With a learned potential, Reuss's bound at 300 K, on a structure that the potential relaxed and DFT didn't, we obtain for MgPd6BBi in F-43m a Reuss bulk modulus at 300 K by a learned potential of 144.9 GPa.
Calculations on ScGa2 in Imma with a learned potential, Reuss's bound at 300 K, on a structure that the potential relaxed and DFT didn't yield a Reuss bulk modulus at 300 K by a learned potential of 78.8 GPa.
Calculations on SrS$_3$ in #7 with PET-OMAD, Reuss's bound at 300 K (on a structure that the potential relaxed and DFT didn't) yield a Reuss bulk modulus at 300 K by a learned potential of 31 GPa.
Calculations on V$_{13}$OsSb$_2$ in #202 with a learned potential, Reuss's bound at 300 K, on a structure that the potential relaxed and DFT didn't yield a Reuss bulk modulus at 300 K by a learned potential of 174.7 GPa.
With a learned potential, Reuss's bound at 300 K, on a structure that the potential relaxed and DFT didn't, we obtain for MoNiB in Pnma a Reuss bulk modulus at 300 K by a learned potential of 290 GPa.
With a learned potential, Reuss's bound at 300 K, on a structure that the potential relaxed and DFT didn't, we obtain for La3NbSb5 in P63/mcm a Reuss bulk modulus at 300 K by a learned potential of 67.4 GPa.